Calculated properties

Formula; Symmetry; Case; Method; Remark; Result
clean (111) surface of platinum; -; "surface Pt atom (bonded to 9 Pt, and to C of the adsorbate; 0.1 Å above the adsorbate-free surface's top heavy atom; one of 3 alike) beside the adsorbed product of the step Pt(MeCp)Me3 → C9H15Pt* + H* (Pt(MeCp)Me3 dissociates at a C-H bond of the ring's methyl), at a coverage of 0.94/nm²"; r2SCAN+rVV10; "the program warned about the relaxation's electronic state; the product may have lower forms"; "shortest Pt–Pt bond length 2.74 Å; Pt-Pt bond length (max) 2.90 Å; Pt–C bond length to the adsorbate 2.30 Å"
Si(OEt)4 adsorbed on bare In0.5Ga0.5As(110); -; molecular adsorbate, areal density 0.51 nm⁻²; RPBE-D3//r2SCAN+rVV10; "the same calculation in r2SCAN+rVV10 missed its lab check; the alloy is an ordered stand-in"; ΔE_ads (negative means binding) -0.98 eV
wurtzite AlN; P63mc, #186; Cr atom occupying an Al lattice site (Cr_Al), total magnetic moment 3 μB for q = 0 and 4 μB for q = -1; r2SCAN; such energies were too low in their lab check; "vertical transition energy for radiative electron capture, initial charge state 0 0.88 eV; vertical photoionisation energy for electron release from charge state -1 2.36 eV; photon energy of vertical emission on hole capture at charge -1, if radiative 2.55 eV; Franck-Condon photoionization energy for hole release from charge 0 4.03 eV"
TiN (titanium nitride); Fm-3m, #225; La atom occupying a Ti lattice site (La_Ti); r2SCAN; -; "Bader charge on La 1.51 e; La site moment, m(La) 0 Bohr magnetons; defect relaxation volume 16.8 Å^3; nearest La–N separation 2.33 Å"
hydroxylated (101) face of α-cristobalite SiO2 with 4.9 OH nm⁻² present as single silanols; -; band of the C-H stretch of CH bonded to two C and Ir (4 modes per cell) at the reacting site after the step O-H* + Ir(MeCp)(chd) → O-Ir(chd)* + MeCpH (chd = 1,3-cyclohexadiene), cell covering 1.6 square nanometres; PBEsol; "not checked against measurements; the product may have lower forms; rough, from few k-points"; sum of the two in-plane components of the infrared intensity per cell 9.9 km/mol
gaseous trichlorosilane (SiHCl3); -; "Cl atom (bonded to Si; one of 3 alike), isolated molecule"; all-electron r2SCAN ΔSCF on r2SCAN+rVV10 geometries; -; Cl 2p3/2 core-electron binding energy shift (ΔCEBE) relative to Cl bound to H in an isolated HCl molecule -0.76 eV
AlN (P63mc) with C on 6.25% of the Al sites (3.0×10²¹ cm⁻³); -; periodic array of neutral dopants, at the undoped r2SCAN lattice, site symmetry m, no spin-orbit coupling; TASK on r2SCAN geometries; not checked against measurements; calculated E_g (undoped host) 5.876 eV
gas-phase ligand-exchange reaction WH3Cl2 + BH3 → WH4Cl + BH2Cl; -; -; ωB97X-D3(BJ); -; "r(W–H) for the bond formed in the first product 1.70 Å; W–H Mayer bond order in the first product (new bond) 0.98; q_Hirshfeld(W) in product 1 0.42 e"
nitrided SiO2 on the polar faces of 4H-SiC; -; "N atom (bonded to 1 H at 1.03 Å and 3 Si at 1.86 to 1.96 Å; bonded to the added H; 1.2 Å into the amorphous SiO2 from the interface at the Si face (0001) of 4H-SiC) at interstitial H (charge +1; 1.4 Å into the amorphous SiO2 from the interface at the Si face (0001) of 4H-SiC) in a stack"; r2SCAN ΔSCF on HSE06 geometries; "atoms' shifts narrowly missed their lab check; one small model of the interface"; defect-induced shift in the N 1s binding energy of the same atom 2.63 eV
CO/H(1 ML, fcc)/Co(0001); -; molecular adsorbate, areal density 1.19 nm⁻²; r2SCAN+rVV10; -; "adsorbate net charge from Bader analysis -0.40 e; adsorbate-induced work-function shift, Δφ 0.38 eV; adsorbate spin magnetic moment from Hirshfeld partitioning (absolute value) 0.09 Bohr magnetons"
TS3, aqueous H2O2 oxidation of In-As in In(OH)2(H2O)-AsH2 (InAs cluster model); -; "1 further explicit water, etchant at 1 mol/L, multistep oxidation; at this point: In-As breaks"; ωB97M-V/SMD//B3LYP-D4; -; "WBI(In–As_leaving) 0.23; charge of the central In in Knizia's intrinsic atomic orbital scheme 1.51 e; IAO charge q(As) of the leaving atom 0.64 e"
a single Mn adatom at an A step (with a square microfacet) of Hf(0001); -; -; PBEsol; "the same calculation in r2SCAN+rVV10 missed its lab check on metal adatoms; functionals disagree on its spin"; adsorption energy at the step foot, relative to the free atom (negative = bound) -4.185 eV